Computed values

[r²SCAN+U] monoclinic CuCaSrF6 in C2/c: shortest Cu–F bond length = 1.91 Å, shortest Ca–F bond length = 2.22 Å, shortest Sr–F bond length = 2.42 Å
[r²SCAN] monoclinic KCm2F8 in C2/m: nearest-neighbour distance d(Cm–F) = 2.28 Å, shortest K–F bond length = 2.79 Å